Relaxed structures from a DFT study of an adlayer of CH3O on Co/Si-terminated CoSi2(110)

They can include metastable forms and reference structures, such as a clean host or a free molecule. Learned potentials proposed many of the starting structures, and made any amorphous part.

A slab (CCo30H3OSi60), relaxed in rev-vdW-DF2 with the first 54 atoms held:
95
Lattice="11.3475 0 0 -3.7825 10.6985 0 0 0 25" pbc="T T F"
Co 0 0 6
Si 6.935 0.446 6
Si 9.456 1.337 6
Co 5.043 1.783 6
Si 0.63 2.229 6
Si 3.152 3.12 6
Co -1.261 3.566 6
Si 5.674 4.012 6
Si 8.195 4.904 6
Co 3.783 5.349 6
Si -0.63 5.795 6
Si 1.891 6.687 6
Co -2.522 7.132 6
Si 4.413 7.578 6
Si 6.935 8.47 6
Co 2.522 8.915 6
Si -1.891 9.361 6
Si 0.63 10.253 6
Si 1.261 0.446 7.891
Co 8.195 0.892 7.891
Si 3.783 1.337 7.891
Si 6.304 2.229 7.891
Co 1.891 2.675 7.891
Si 8.826 3.12 7.891
Si 0 4.012 7.891
Co 6.935 4.458 7.891
Si 2.522 4.904 7.891
Si 5.043 5.795 7.891
Co 0.63 6.241 7.891
Si 7.565 6.687 7.891
Si -1.261 7.578 7.891
Co 5.674 8.024 7.891
Si 1.261 8.47 7.891
Si 3.782 9.361 7.891
Co -0.63 9.807 7.891
Si 6.304 10.253 7.891
Co 0 0 9.783
Si 6.935 0.446 9.783
Si 9.456 1.337 9.783
Co 5.043 1.783 9.783
Si 0.63 2.229 9.783
Si 3.152 3.12 9.783
Co -1.261 3.566 9.783
Si 5.674 4.012 9.783
Si 8.195 4.904 9.783
Co 3.783 5.349 9.783
Si -0.63 5.795 9.783
Si 1.891 6.687 9.783
Co -2.522 7.132 9.783
Si 4.413 7.578 9.783
Si 6.935 8.47 9.783
Co 2.522 8.915 9.783
Si -1.891 9.361 9.783
Si 0.63 10.253 9.783
Co 8.197 0.888 11.637
Co 1.893 2.667 11.627
Co 0.63 6.247 11.629
Co 5.671 8.029 11.643
Co -0.631 9.807 11.632
Si 1.247 0.441 11.699
Si 3.781 1.339 11.681
Si 6.304 2.221 11.701
Si 8.834 3.112 11.704
Si 0.004 4.019 11.682
Co 6.933 4.462 11.678
Si 2.518 4.894 11.681
Si 5.034 5.804 11.703
Si 7.566 6.697 11.7
Si -1.258 7.575 11.679
Si 1.273 8.476 11.698
Si 3.772 9.36 11.706
Si 6.313 10.258 11.706
Si 6.936 0.467 13.544
Si 9.443 1.349 13.544
Co 5.005 1.758 13.542
Si 0.671 2.228 13.542
Co -1.21 3.57 13.543
Si 5.615 3.987 13.495
Si 8.259 4.919 13.494
Co 3.732 5.339 13.541
Si 1.857 6.69 13.541
Co -2.479 7.156 13.54
Si 4.411 7.563 13.537
Si 6.945 8.454 13.537
Si -1.877 9.384 13.537
Si 0.612 10.23 13.537
Co -0.002 0.005 13.577
Si 3.114 3.101 13.588
Si -0.593 5.808 13.586
Co 2.52 8.917 13.576
O 6.931 4.47 14.681
C 7.021 4.213 16.109
H 7.378 3.187 16.269
H 6.02 4.35 16.537
H 7.722 4.941 16.536

A slab (CCo30H3OSi60), relaxed in rev-vdW-DF2 with the first 54 atoms held:
95
Lattice="11.3475 0 0 -3.7825 10.6985 0 0 0 25" pbc="T T F"
Co 0 0 6
Si 6.935 0.446 6
Si 9.456 1.337 6
Co 5.043 1.783 6
Si 0.63 2.229 6
Si 3.152 3.12 6
Co -1.261 3.566 6
Si 5.674 4.012 6
Si 8.195 4.904 6
Co 3.783 5.349 6
Si -0.63 5.795 6
Si 1.891 6.687 6
Co -2.522 7.132 6
Si 4.413 7.578 6
Si 6.935 8.47 6
Co 2.522 8.915 6
Si -1.891 9.361 6
Si 0.63 10.253 6
Si 1.261 0.446 7.891
Co 8.195 0.892 7.891
Si 3.783 1.337 7.891
Si 6.304 2.229 7.891
Co 1.891 2.675 7.891
Si 8.826 3.12 7.891
Si 0 4.012 7.891
Co 6.935 4.458 7.891
Si 2.522 4.904 7.891
Si 5.043 5.795 7.891
Co 0.63 6.241 7.891
Si 7.565 6.687 7.891
Si -1.261 7.578 7.891
Co 5.674 8.024 7.891
Si 1.261 8.47 7.891
Si 3.782 9.361 7.891
Co -0.63 9.807 7.891
Si 6.304 10.253 7.891
Co 0 0 9.783
Si 6.935 0.446 9.783
Si 9.456 1.337 9.783
Co 5.043 1.783 9.783
Si 0.63 2.229 9.783
Si 3.152 3.12 9.783
Co -1.261 3.566 9.783
Si 5.674 4.012 9.783
Si 8.195 4.904 9.783
Co 3.783 5.349 9.783
Si -0.63 5.795 9.783
Si 1.891 6.687 9.783
Co -2.522 7.132 9.783
Si 4.413 7.578 9.783
Si 6.935 8.47 9.783
Co 2.522 8.915 9.783
Si -1.891 9.361 9.783
Si 0.63 10.253 9.783
Co 8.195 0.898 11.629
Co 1.889 2.679 11.643
Co 6.934 4.458 11.632
Co 0.632 6.238 11.637
Co 5.676 8.016 11.627
Si 1.251 0.455 11.703
Si 3.783 1.347 11.701
Si 6.307 2.226 11.679
Si 8.838 3.126 11.698
Si -0.011 4.01 11.706
Si 2.53 4.909 11.706
Si 5.03 5.79 11.699
Si 7.564 6.689 11.681
Si -1.261 7.57 11.701
Si 1.269 8.461 11.704
Si 3.787 9.368 11.682
Co -0.631 9.811 11.678
Si 6.3 10.243 11.681
Si 9.422 1.34 13.541
Co 5.087 1.807 13.539
Si 0.629 2.213 13.537
Si 3.163 3.105 13.537
Si 5.688 4.035 13.537
Si 8.177 4.882 13.537
Si -0.63 5.817 13.544
Si 1.878 6.698 13.544
Co 8.787 7.107 13.542
Si 4.453 7.578 13.542
Co 2.572 8.919 13.543
Si -1.95 9.336 13.495
Si 0.695 10.268 13.494
Co 7.514 10.688 13.541
Si 6.972 0.459 13.586
Co 10.085 3.568 13.576
Co 3.781 5.354 13.577
Si 6.896 8.45 13.587
O -0.633 9.82 14.681
C -0.543 9.569 16.11
H -0.173 8.548 16.273
H -1.547 9.692 16.535
H 0.146 10.307 16.537

A slab (CCo30H3OSi60), relaxed in rev-vdW-DF2 with the first 54 atoms held:
95
Lattice="11.3475 0 0 -3.7825 10.6985 0 0 0 25" pbc="T T F"
Co 0 0 6
Si 6.935 0.446 6
Si 9.456 1.337 6
Co 5.043 1.783 6
Si 0.63 2.229 6
Si 3.152 3.12 6
Co -1.261 3.566 6
Si 5.674 4.012 6
Si 8.195 4.904 6
Co 3.783 5.349 6
Si -0.63 5.795 6
Si 1.891 6.687 6
Co -2.522 7.132 6
Si 4.413 7.578 6
Si 6.935 8.47 6
Co 2.522 8.915 6
Si -1.891 9.361 6
Si 0.63 10.253 6
Si 1.261 0.446 7.891
Co 8.195 0.892 7.891
Si 3.783 1.337 7.891
Si 6.304 2.229 7.891
Co 1.891 2.675 7.891
Si 8.826 3.12 7.891
Si 0 4.012 7.891
Co 6.935 4.458 7.891
Si 2.522 4.904 7.891
Si 5.043 5.795 7.891
Co 0.63 6.241 7.891
Si 7.565 6.687 7.891
Si -1.261 7.578 7.891
Co 5.674 8.024 7.891
Si 1.261 8.47 7.891
Si 3.782 9.361 7.891
Co -0.63 9.807 7.891
Si 6.304 10.253 7.891
Co 0 0 9.783
Si 6.935 0.446 9.783
Si 9.456 1.337 9.783
Co 5.043 1.783 9.783
Si 0.63 2.229 9.783
Si 3.152 3.12 9.783
Co -1.261 3.566 9.783
Si 5.674 4.012 9.783
Si 8.195 4.904 9.783
Co 3.783 5.349 9.783
Si -0.63 5.795 9.783
Si 1.891 6.687 9.783
Co -2.522 7.132 9.783
Si 4.413 7.578 9.783
Si 6.935 8.47 9.783
Co 2.522 8.915 9.783
Si -1.891 9.361 9.783
Si 0.63 10.253 9.783
Co 8.207 0.889 11.613
Co 6.901 4.468 11.624
Co 0.629 6.232 11.617
Co 5.682 8.024 11.62
Si 1.255 0.439 11.687
Si 3.799 1.295 11.656
Si 6.318 2.236 11.672
Si 8.807 3.134 11.684
Si -0.027 4.025 11.703
Si 2.541 4.931 11.714
Si 5.004 5.805 11.731
Si 7.574 6.682 11.695
Si -1.276 7.55 11.706
Si 1.277 8.47 11.691
Si 3.78 9.355 11.696
Co -0.637 9.785 11.663
Si 6.312 10.249 11.692
Co 1.915 2.696 11.766
Si 6.972 0.437 13.532
Co 5.086 1.783 13.513
Si 0.485 2.186 13.452
Si 3.268 3.07 13.522
Si 1.791 6.744 13.527
Si 4.477 7.607 13.539
Si -1.932 9.338 13.506
Si 0.68 10.28 13.512
Si 9.401 1.325 13.557
Co 10.025 3.585 13.56
Si 5.699 4.045 13.584
Si 8.095 4.883 13.564
Co 3.74 5.464 13.642
Si -0.59 5.804 13.561
Co 8.821 7.096 13.575
Si 6.906 8.423 13.552
Co 2.538 8.904 13.574
Co 7.542 10.673 13.565
O 2.772 4.04 14.862
C 3.196 3.832 16.227
H 4.273 3.605 16.272
H 2.619 2.997 16.65
H 2.982 4.756 16.778

A slab (CCo30H3OSi60), relaxed in rev-vdW-DF2 with the first 54 atoms held:
95
Lattice="11.3475 0 0 -3.7825 10.6985 0 0 0 25" pbc="T T F"
Co 0 0 6
Si 6.935 0.446 6
Si 9.456 1.337 6
Co 5.043 1.783 6
Si 0.63 2.229 6
Si 3.152 3.12 6
Co -1.261 3.566 6
Si 5.674 4.012 6
Si 8.195 4.904 6
Co 3.783 5.349 6
Si -0.63 5.795 6
Si 1.891 6.687 6
Co -2.522 7.132 6
Si 4.413 7.578 6
Si 6.935 8.47 6
Co 2.522 8.915 6
Si -1.891 9.361 6
Si 0.63 10.253 6
Si 1.261 0.446 7.891
Co 8.195 0.892 7.891
Si 3.783 1.337 7.891
Si 6.304 2.229 7.891
Co 1.891 2.675 7.891
Si 8.826 3.12 7.891
Si 0 4.012 7.891
Co 6.935 4.458 7.891
Si 2.522 4.904 7.891
Si 5.043 5.795 7.891
Co 0.63 6.241 7.891
Si 7.565 6.687 7.891
Si -1.261 7.578 7.891
Co 5.674 8.024 7.891
Si 1.261 8.47 7.891
Si 3.782 9.361 7.891
Co -0.63 9.807 7.891
Si 6.304 10.253 7.891
Co 0 0 9.783
Si 6.935 0.446 9.783
Si 9.456 1.337 9.783
Co 5.043 1.783 9.783
Si 0.63 2.229 9.783
Si 3.152 3.12 9.783
Co -1.261 3.566 9.783
Si 5.674 4.012 9.783
Si 8.195 4.904 9.783
Co 3.783 5.349 9.783
Si -0.63 5.795 9.783
Si 1.891 6.687 9.783
Co -2.522 7.132 9.783
Si 4.413 7.578 9.783
Si 6.935 8.47 9.783
Co 2.522 8.915 9.783
Si -1.891 9.361 9.783
Si 0.63 10.253 9.783
Co 8.213 0.915 11.628
Co 6.932 4.459 11.618
Co 0.634 6.241 11.624
Co 5.67 8.02 11.611
Si 1.272 0.405 11.657
Si 3.79 1.334 11.681
Si 6.309 2.229 11.682
Si 8.851 3.15 11.738
Si -0.038 4.022 11.724
Si 2.531 4.924 11.697
Si 5.042 5.794 11.69
Si 7.573 6.691 11.697
Si -1.276 7.572 11.69
Si 1.294 8.466 11.703
Si 3.784 9.376 11.686
Co -0.613 9.793 11.663
Si 6.292 10.247 11.669
Co 1.849 2.674 11.771
Si 3.292 3.158 13.449
Co 5.084 1.78 13.55
Si 8.135 4.892 13.535
Si -0.602 5.898 13.52
Si 1.885 6.69 13.54
Si 4.472 7.606 13.543
Si 6.905 8.434 13.543
Si -1.944 9.356 13.512
Si 0.682 10.265 13.495
Co 7.534 10.669 13.51
Si 7.001 0.454 13.558
Si 9.424 1.334 13.566
Si 0.589 2.115 13.567
Si 5.725 4.037 13.563
Co 3.808 5.379 13.564
Co 8.822 7.121 13.576
Co 2.559 8.917 13.568
Co -1.296 3.678 13.665
O 0.172 2.999 14.976
H 1.404 4.571 15.629
C 0.91 3.667 16.015
H 1.663 2.974 16.417
H 0.193 3.938 16.801

A slab (C4Co30H12O4Si60), relaxed in rev-vdW-DF2 with the first 54 atoms held:
110
Lattice="11.3475 0 0 -3.7825 10.6985 0 0 0 25" pbc="T T F"
Co 0 0 6
Si 6.935 0.446 6
Si 9.456 1.337 6
Co 5.043 1.783 6
Si 0.63 2.229 6
Si 3.152 3.12 6
Co -1.261 3.566 6
Si 5.674 4.012 6
Si 8.195 4.904 6
Co 3.783 5.349 6
Si -0.63 5.795 6
Si 1.891 6.687 6
Co -2.522 7.132 6
Si 4.413 7.578 6
Si 6.935 8.47 6
Co 2.522 8.915 6
Si -1.891 9.361 6
Si 0.63 10.253 6
Si 1.261 0.446 7.891
Co 8.195 0.892 7.891
Si 3.783 1.337 7.891
Si 6.304 2.229 7.891
Co 1.891 2.675 7.891
Si 8.826 3.12 7.891
Si 0 4.012 7.891
Co 6.935 4.458 7.891
Si 2.522 4.904 7.891
Si 5.043 5.795 7.891
Co 0.63 6.241 7.891
Si 7.565 6.687 7.891
Si -1.261 7.578 7.891
Co 5.674 8.024 7.891
Si 1.261 8.47 7.891
Si 3.782 9.361 7.891
Co -0.63 9.807 7.891
Si 6.304 10.253 7.891
Co 0 0 9.783
Si 6.935 0.446 9.783
Si 9.456 1.337 9.783
Co 5.043 1.783 9.783
Si 0.63 2.229 9.783
Si 3.152 3.12 9.783
Co -1.261 3.566 9.783
Si 5.674 4.012 9.783
Si 8.195 4.904 9.783
Co 3.783 5.349 9.783
Si -0.63 5.795 9.783
Si 1.891 6.687 9.783
Co -2.522 7.132 9.783
Si 4.413 7.578 9.783
Si 6.935 8.47 9.783
Co 2.522 8.915 9.783
Si -1.891 9.361 9.783
Si 0.63 10.253 9.783
Co 1.891 2.675 11.617
Co 5.674 8.024 11.617
Si 1.262 0.462 11.696
Co 8.195 0.907 11.671
Si 3.748 1.326 11.659
Si 6.304 2.227 11.697
Si 8.826 3.122 11.697
Si 0.034 4.023 11.659
Co 6.934 4.442 11.671
Si 2.52 4.888 11.696
Si 5.044 5.811 11.696
Co 0.631 6.256 11.671
Si 7.531 6.676 11.659
Si -1.262 7.577 11.697
Si 1.261 8.472 11.697
Si 3.816 9.372 11.659
Co -0.631 9.791 11.671
Si 6.303 10.237 11.696
Co 0 0.001 13.529
Si 6.882 0.467 13.514
Si 9.525 1.381 13.484
Co 4.967 1.759 13.491
Co -1.185 3.592 13.491
Si 5.604 3.97 13.484
Si 8.247 4.883 13.514
Co 3.782 5.35 13.529
Si -0.683 5.816 13.514
Si 1.96 6.73 13.484
Co 8.749 7.108 13.491
Co 2.597 8.941 13.491
Si -1.961 9.319 13.484
Si 0.682 10.233 13.514
Si 0.682 2.226 13.6
Si 3.099 3.125 13.6
Si 4.465 7.575 13.599
Si 6.882 8.474 13.6
O 8.174 1.037 14.708
O 6.954 4.317 14.711
O 0.61 6.385 14.708
O -0.612 9.666 14.71
H 2.684 0.477 16.072
C 8.341 0.6 16.075
C 6.779 4.775 16.07
H 1.089 4.889 16.087
H 6.473 5.831 16.069
C 0.778 5.945 16.074
C -0.786 10.121 16.071
H 4.873 10.244 16.091
H 9.108 1.235 16.539
H 6.003 4.152 16.537
H 1.548 6.577 16.538
H -1.556 9.493 16.538
H 7.377 0.723 16.588
H 7.738 4.651 16.593
H -0.184 6.069 16.589
H 0.175 10.003 16.591

A slab (C4Co30H12O4Si60), relaxed in rev-vdW-DF2 with the first 54 atoms held:
110
Lattice="11.3475 0 0 -3.7825 10.6985 0 0 0 25" pbc="T T F"
Co 0 0 6
Si 6.935 0.446 6
Si 9.456 1.337 6
Co 5.043 1.783 6
Si 0.63 2.229 6
Si 3.152 3.12 6
Co -1.261 3.566 6
Si 5.674 4.012 6
Si 8.195 4.904 6
Co 3.783 5.349 6
Si -0.63 5.795 6
Si 1.891 6.687 6
Co -2.522 7.132 6
Si 4.413 7.578 6
Si 6.935 8.47 6
Co 2.522 8.915 6
Si -1.891 9.361 6
Si 0.63 10.253 6
Si 1.261 0.446 7.891
Co 8.195 0.892 7.891
Si 3.783 1.337 7.891
Si 6.304 2.229 7.891
Co 1.891 2.675 7.891
Si 8.826 3.12 7.891
Si 0 4.012 7.891
Co 6.935 4.458 7.891
Si 2.522 4.904 7.891
Si 5.043 5.795 7.891
Co 0.63 6.241 7.891
Si 7.565 6.687 7.891
Si -1.261 7.578 7.891
Co 5.674 8.024 7.891
Si 1.261 8.47 7.891
Si 3.782 9.361 7.891
Co -0.63 9.807 7.891
Si 6.304 10.253 7.891
Co 0 0 9.783
Si 6.935 0.446 9.783
Si 9.456 1.337 9.783
Co 5.043 1.783 9.783
Si 0.63 2.229 9.783
Si 3.152 3.12 9.783
Co -1.261 3.566 9.783
Si 5.674 4.012 9.783
Si 8.195 4.904 9.783
Co 3.783 5.349 9.783
Si -0.63 5.795 9.783
Si 1.891 6.687 9.783
Co -2.522 7.132 9.783
Si 4.413 7.578 9.783
Si 6.935 8.47 9.783
Co 2.522 8.915 9.783
Si -1.891 9.361 9.783
Si 0.63 10.253 9.783
Co 6.935 4.458 11.617
Co -0.631 9.807 11.617
Si 1.295 0.457 11.659
Co 8.195 0.876 11.671
Si 3.781 1.322 11.696
Si 6.305 2.245 11.696
Co 1.891 2.691 11.671
Si 8.792 3.11 11.659
Si -0.001 4.011 11.697
Si 2.522 4.906 11.697
Si 5.077 5.806 11.659
Co 0.63 6.226 11.671
Si 7.564 6.671 11.696
Si -1.26 7.594 11.696
Co 5.674 8.04 11.671
Si 1.227 8.459 11.659
Si 3.782 9.36 11.697
Si 6.305 10.255 11.697
Co 0.076 0.026 13.491
Si 6.865 0.404 13.485
Si 9.508 1.318 13.514
Co 5.043 1.784 13.529
Si 0.578 2.25 13.514
Si 3.221 3.164 13.484
Co 10.011 3.542 13.491
Co 3.858 5.375 13.491
Si -0.7 5.753 13.484
Si 1.943 6.667 13.514
Co -2.522 7.133 13.529
Si 4.361 7.6 13.514
Si 7.004 8.513 13.484
Co 2.445 8.892 13.491
Si 5.726 4.009 13.599
Si 8.143 4.908 13.6
Si -1.839 9.358 13.599
Si 0.578 10.257 13.6
O 8.214 0.753 14.711
O 1.871 2.818 14.709
O 0.649 6.101 14.71
O 5.653 8.169 14.708
C 8.038 1.216 16.069
H 2.352 1.315 16.081
H 7.726 2.27 16.064
C 2.042 2.371 16.073
C 0.476 6.554 16.071
H 6.136 6.679 16.093
H 0.163 7.609 16.074
C 5.82 7.733 16.076
H 7.266 0.59 16.539
H 2.812 3 16.538
H -0.293 5.925 16.539
H 6.586 8.37 16.54
H 8.998 1.1 16.591
H 1.08 2.493 16.59
H 1.438 6.436 16.59
H 4.856 7.855 16.588

A slab (C4Co30H12O4Si60), relaxed in rev-vdW-DF2 with the first 54 atoms held:
110
Lattice="11.3475 0 0 -3.7825 10.6985 0 0 0 25" pbc="T T F"
Co 0 0 6
Si 6.935 0.446 6
Si 9.456 1.337 6
Co 5.043 1.783 6
Si 0.63 2.229 6
Si 3.152 3.12 6
Co -1.261 3.566 6
Si 5.674 4.012 6
Si 8.195 4.904 6
Co 3.783 5.349 6
Si -0.63 5.795 6
Si 1.891 6.687 6
Co -2.522 7.132 6
Si 4.413 7.578 6
Si 6.935 8.47 6
Co 2.522 8.915 6
Si -1.891 9.361 6
Si 0.63 10.253 6
Si 1.261 0.446 7.891
Co 8.195 0.892 7.891
Si 3.783 1.337 7.891
Si 6.304 2.229 7.891
Co 1.891 2.675 7.891
Si 8.826 3.12 7.891
Si 0 4.012 7.891
Co 6.935 4.458 7.891
Si 2.522 4.904 7.891
Si 5.043 5.795 7.891
Co 0.63 6.241 7.891
Si 7.565 6.687 7.891
Si -1.261 7.578 7.891
Co 5.674 8.024 7.891
Si 1.261 8.47 7.891
Si 3.782 9.361 7.891
Co -0.63 9.807 7.891
Si 6.304 10.253 7.891
Co 0 0 9.783
Si 6.935 0.446 9.783
Si 9.456 1.337 9.783
Co 5.043 1.783 9.783
Si 0.63 2.229 9.783
Si 3.152 3.12 9.783
Co -1.261 3.566 9.783
Si 5.674 4.012 9.783
Si 8.195 4.904 9.783
Co 3.783 5.349 9.783
Si -0.63 5.795 9.783
Si 1.891 6.687 9.783
Co -2.522 7.132 9.783
Si 4.413 7.578 9.783
Si 6.935 8.47 9.783
Co 2.522 8.915 9.783
Si -1.891 9.361 9.783
Si 0.63 10.253 9.783
Co 8.195 0.892 11.617
Co 0.63 6.241 11.617
Si 1.26 0.444 11.697
Si 3.783 1.339 11.697
Si 6.338 2.24 11.659
Co 1.891 2.659 11.671
Si 8.825 3.105 11.696
Si 0.001 4.028 11.696
Co 6.935 4.473 11.671
Si 2.488 4.893 11.659
Si 5.043 5.793 11.697
Si 7.566 6.689 11.697
Si -1.227 7.59 11.659
Co 5.674 8.008 11.671
Si 1.26 8.454 11.696
Si 3.784 9.377 11.696
Co -0.63 9.823 11.671
Si 6.27 10.242 11.659
Co 5.12 1.809 13.491
Si 0.561 2.187 13.485
Si 3.204 3.1 13.514
Co -1.261 3.567 13.529
Si 5.622 4.034 13.514
Si 8.265 4.947 13.484
Co 3.706 5.325 13.491
Co -2.445 7.158 13.491
Si 4.343 7.536 13.484
Si 6.986 8.45 13.514
Co 2.521 8.916 13.529
Si -1.943 9.383 13.514
Si 0.7 10.297 13.484
Co 7.489 10.674 13.491
Si 6.987 0.443 13.6
Si 9.404 1.341 13.6
Si -0.578 5.792 13.6
Si 1.839 6.691 13.6
O 1.911 2.533 14.71
O 6.914 4.604 14.708
O 5.693 7.884 14.71
O -0.651 9.953 14.708
C 1.738 2.987 16.071
H 7.396 3.112 16.091
H 1.414 4.038 16.073
C 7.082 4.167 16.075
C 5.519 8.34 16.07
H -0.172 8.463 16.093
H 5.212 9.397 16.07
C -0.484 9.517 16.076
H 0.977 2.35 16.543
H 7.85 4.802 16.539
H 4.745 7.716 16.538
H 0.284 10.152 16.538
H 2.703 2.881 16.587
H 6.119 4.29 16.589
H 6.479 8.218 16.592
H -1.447 9.643 16.589

A slab (C4Co30H12O4Si60), relaxed in rev-vdW-DF2 with the first 54 atoms held:
110
Lattice="11.3475 0 0 -3.7825 10.6985 0 0 0 25" pbc="T T F"
Co 0 0 6
Si 6.935 0.446 6
Si 9.456 1.337 6
Co 5.043 1.783 6
Si 0.63 2.229 6
Si 3.152 3.12 6
Co -1.261 3.566 6
Si 5.674 4.012 6
Si 8.195 4.904 6
Co 3.783 5.349 6
Si -0.63 5.795 6
Si 1.891 6.687 6
Co -2.522 7.132 6
Si 4.413 7.578 6
Si 6.935 8.47 6
Co 2.522 8.915 6
Si -1.891 9.361 6
Si 0.63 10.253 6
Si 1.261 0.446 7.891
Co 8.195 0.892 7.891
Si 3.783 1.337 7.891
Si 6.304 2.229 7.891
Co 1.891 2.675 7.891
Si 8.826 3.12 7.891
Si 0 4.012 7.891
Co 6.935 4.458 7.891
Si 2.522 4.904 7.891
Si 5.043 5.795 7.891
Co 0.63 6.241 7.891
Si 7.565 6.687 7.891
Si -1.261 7.578 7.891
Co 5.674 8.024 7.891
Si 1.261 8.47 7.891
Si 3.782 9.361 7.891
Co -0.63 9.807 7.891
Si 6.304 10.253 7.891
Co 0 0 9.783
Si 6.935 0.446 9.783
Si 9.456 1.337 9.783
Co 5.043 1.783 9.783
Si 0.63 2.229 9.783
Si 3.152 3.12 9.783
Co -1.261 3.566 9.783
Si 5.674 4.012 9.783
Si 8.195 4.904 9.783
Co 3.783 5.349 9.783
Si -0.63 5.795 9.783
Si 1.891 6.687 9.783
Co -2.522 7.132 9.783
Si 4.413 7.578 9.783
Si 6.935 8.47 9.783
Co 2.522 8.915 9.783
Si -1.891 9.361 9.783
Si 0.63 10.253 9.783
Co 6.935 4.458 11.617
Co -0.63 9.807 11.617
Si 1.295 0.457 11.659
Co 8.195 0.876 11.671
Si 3.781 1.322 11.696
Si 6.305 2.245 11.696
Co 1.891 2.691 11.671
Si 8.792 3.109 11.659
Si -0.001 4.011 11.697
Si 2.522 4.905 11.697
Si 5.077 5.806 11.659
Co 0.63 6.226 11.671
Si 7.564 6.671 11.696
Si -1.26 7.594 11.696
Co 5.674 8.04 11.671
Si 1.227 8.459 11.659
Si 3.782 9.36 11.697
Si 6.305 10.255 11.697
Co 0.077 0.025 13.491
Si 6.865 0.403 13.484
Si 9.509 1.316 13.514
Co 5.043 1.783 13.529
Si 0.579 2.25 13.514
Si 3.221 3.163 13.485
Co 10.01 3.541 13.491
Co 3.859 5.374 13.491
Si -0.7 5.752 13.484
Si 1.944 6.666 13.514
Co -2.522 7.132 13.529
Si 4.361 7.599 13.514
Si 7.004 8.512 13.484
Co 2.446 8.89 13.491
Si 5.726 4.008 13.6
Si 8.143 4.907 13.6
Si -1.839 9.357 13.6
Si 0.578 10.256 13.6
O 8.216 0.748 14.708
O 1.871 2.817 14.711
O 0.651 6.097 14.708
O 5.654 8.167 14.71
C 8.049 1.185 16.075
H 2.338 1.296 16.068
H 7.761 2.247 16.093
C 2.046 2.357 16.07
C 0.487 6.526 16.077
H 6.12 6.654 16.075
H 0.201 7.588 16.101
C 5.826 7.714 16.072
H 7.262 0.568 16.531
H 2.833 2.969 16.532
H -0.3 5.908 16.531
H 6.61 8.33 16.533
H 9.005 1.036 16.596
H 1.092 2.493 16.597
H 1.444 6.372 16.595
H 4.87 7.851 16.596

A slab (C6Co30H18O6Si60), relaxed in rev-vdW-DF2 with the first 54 atoms held:
120
Lattice="11.3475 0 0 -3.7825 10.6985 0 0 0 25" pbc="T T F"
Co 0 0 6
Si 6.935 0.446 6
Si 9.456 1.337 6
Co 5.043 1.783 6
Si 0.63 2.229 6
Si 3.152 3.12 6
Co -1.261 3.566 6
Si 5.674 4.012 6
Si 8.195 4.904 6
Co 3.783 5.349 6
Si -0.63 5.795 6
Si 1.891 6.687 6
Co -2.522 7.132 6
Si 4.413 7.578 6
Si 6.935 8.47 6
Co 2.522 8.915 6
Si -1.891 9.361 6
Si 0.63 10.253 6
Si 1.261 0.446 7.891
Co 8.195 0.892 7.891
Si 3.783 1.337 7.891
Si 6.304 2.229 7.891
Co 1.891 2.675 7.891
Si 8.826 3.12 7.891
Si 0 4.012 7.891
Co 6.935 4.458 7.891
Si 2.522 4.904 7.891
Si 5.043 5.795 7.891
Co 0.63 6.241 7.891
Si 7.565 6.687 7.891
Si -1.261 7.578 7.891
Co 5.674 8.024 7.891
Si 1.261 8.47 7.891
Si 3.782 9.361 7.891
Co -0.63 9.807 7.891
Si 6.304 10.253 7.891
Co 0 0 9.783
Si 6.935 0.446 9.783
Si 9.456 1.337 9.783
Co 5.043 1.783 9.783
Si 0.63 2.229 9.783
Si 3.152 3.12 9.783
Co -1.261 3.566 9.783
Si 5.674 4.012 9.783
Si 8.195 4.904 9.783
Co 3.783 5.349 9.783
Si -0.63 5.795 9.783
Si 1.891 6.687 9.783
Co -2.522 7.132 9.783
Si 4.413 7.578 9.783
Si 6.935 8.47 9.783
Co 2.522 8.915 9.783
Si -1.891 9.361 9.783
Si 0.63 10.253 9.783
Si 6.321 2.297 11.621
Si 0.027 3.992 11.642
Si 2.493 4.902 11.648
Si -1.252 7.607 11.639
Si 1.282 0.456 11.666
Co 8.127 0.838 11.693
Si 3.794 1.333 11.701
Co 1.903 2.66 11.651
Si 8.825 3.086 11.683
Co 6.969 4.503 11.678
Si 5.067 5.78 11.661
Co 0.578 6.253 11.716
Si 7.604 6.725 11.733
Co 5.693 8.014 11.658
Si 1.298 8.462 11.716
Si 3.785 9.331 11.68
Co -0.597 9.806 11.689
Si 6.266 10.258 11.653
Co 11.299 0.03 13.465
Co 5.148 1.81 13.493
Si 0.593 2.224 13.489
Si 3.242 3.104 13.466
Co -1.228 3.594 13.506
Si 5.662 4.017 13.526
Si 8.294 4.975 13.486
Co 3.772 5.304 13.475
Si 1.983 6.696 13.489
Si 4.43 7.461 13.458
Si 7.019 8.491 13.469
Si -1.952 9.496 13.503
Si 0.738 10.308 13.507
Si 9.472 1.411 13.555
Si -0.519 5.685 13.607
Co -2.426 7.259 13.552
Co 2.589 8.847 13.574
Si 7.076 0.736 13.737
O 1.971 2.577 14.719
O 6.963 4.583 14.743
O 5.744 7.91 14.672
O -0.667 9.961 14.711
O -0.868 6.878 14.852
O 3.556 10.098 14.861
H 1.523 4.242 15.903
H 7.805 3.115 15.969
C 1.79 3.18 16.016
C 7.161 4.005 16.049
C 5.889 7.549 16.057
C -0.828 10.419 16.065
H 3.524 0.654 16.185
C -1.056 6.514 16.219
H 6.922 7.203 16.215
C 3.144 10.216 16.224
H -1.898 10.611 16.238
H -1.528 5.519 16.307
H 5.183 6.732 16.271
H 2.142 10.673 16.298
H 6.175 3.719 16.443
H 0.982 2.639 16.53
H 2.735 3.087 16.572
H 7.627 4.76 16.699
H -0.072 6.492 16.72
H -1.697 7.272 16.695
H 5.676 8.426 16.685
H 3.118 9.206 16.661
H 7.654 0.145 16.768
H -0.455 9.647 16.755
